| Crystal | Symmetry | System | Method | E_form [eV atom⁻¹] | expt. |
|---|---|---|---|---|---|
| AlHTe | Pnma | - | r²SCAN+rVV10 | -0.30 | - |
| BiPd2ZrS6 | Pm | - | r²SCAN+rVV10 | -0.79 | - |
| Zn3PoO6 | R3 | - | DFT (r2SCAN) | -1.24 | - |
| Zr3Os4Zn | Im-3m | - | DFT (r2SCAN) | -0.34 | - |
| CrAl4C4 | P63/mmc | - | DFT (r2SCAN) | -0.05 | - |
| K2OsNbO6 | Fm-3m | - | r²SCAN+rVV10 | -2.19 | - |
| MnInO(AsO4) | P-1 | - | r²SCAN+U+rVV10 | -1.79 | - |
| bismuth | R-3c | - | DFT (PBEsol) | 0.04 | - |
| CuCrVSe4 | Imma | - | r²SCAN+rVV10 | -0.75 | - |
| manganese diselenide | Pnnm | - | DFT (r2SCAN) | -0.60 | MnSe2 (Pa-3): formation enthalpy = -180.5 kJ/mol, or -0.62359 eV/atom (298 K) |
| La2PdS5 | Pnma | - | r²SCAN+rVV10 | -1.58 | - |
| Ti6IrCu | Fm-3m | no spin | DFT (r2SCAN) | -0.20 | - |